Simulation summary

transition-state theory on optB88-vdW//r2SCAN+rVV10 predicts that bis(ethylcyclopentadienyl)ruthenium adsorbed on a full inhibitor layer of benzoic acid (bound by PhCOOH + OH* → C7H5O2* + H2O; 3.4 per nm²) on OH-terminated amorphous SiO$_{2}$ (4.1 OH nm⁻²) (surface cell area 1.45 nm², p = 10 Pa) (remark: not checked against measurements; one patch of a glass that a learned potential made; the slab has a lower form; with estimated vibrations) has a log10 of the equilibrium fractional coverage by the intact molecule at 250 °C, ignoring reactions of -4.6.
transition-state theory on optB88-vdW//r2SCAN+rVV10 predicts that the reaction [C6H6N]* + HfCp2Cl2 → Cl* + [C6H6N]Hf(C5H5)2Cl* (HfCp2Cl2 = dichlorobis(cyclopentadienyl)hafnium) at a full inhibitor layer of aniline (bound by aniline → C6H6N* + ½ H2; 2.7 per nm²), less one molecule per cell, on pristine W(110) (surface cell area 1.48 nm², p = 10 Pa) (remark: not checked against measurements; from a constrained structure, not a true saddle; the product can fall back, so it assumes a further step that takes 1 s; with estimated vibrations) has a log10 of the net rate per site in s⁻¹ at 150 °C, ignoring competing reactions of -4.1, a log10 of the net rate per site in s⁻¹ at 250 °C, ignoring competing reactions of -4.4 and a log10 of the net rate per site in s⁻¹ at 350 °C, ignoring competing reactions of -6.0.
transition-state theory on rev-vdW-DF2//r2SCAN+rVV10 predicts that bis(ethylcyclopentadienyl)ruthenium adsorbed on a full inhibitor layer of octylphosphonic acid (bound by OctPO3H2 → PC8H18O3* + ½ H2; 5.7 per nm²) on pristine Ru(0001) (surface cell area 1.57 nm², p = 10 Pa) (remark: not checked against measurements; with estimated vibrations) has a log10 of the equilibrium fractional coverage by the intact molecule at 250 °C, ignoring reactions of -10.8.
transition-state theory on r2SCAN+rVV10 (no better than guessing on published processes) gives the initial uptake of tetrakis(dimethylamido)hafnium with no inhibitor on bare W(110) versus hydroxylated hexagonal La2O3(0001), with 10.0 OH per nm² (p$_{precursor}$ = 10 Pa) (remark: this method missed its lab check on sticking probabilities; first steps on ideal surfaces, not a film's selectivity; the slab has a lower form; this approach missed its lab check on selectivity; uptake on W(110) may be too high) a log10 of the uptake rate ratio of W(110) to La$_{2}$O$_{3}$ at 150 °C of 0.0, a log10 of the uptake rate ratio of W(110) to La$_{2}$O$_{3}$ at 250 °C of 0.0 and a log10 of the uptake rate ratio of W(110) to La$_{2}$O$_{3}$ at 350 °C of 0.0.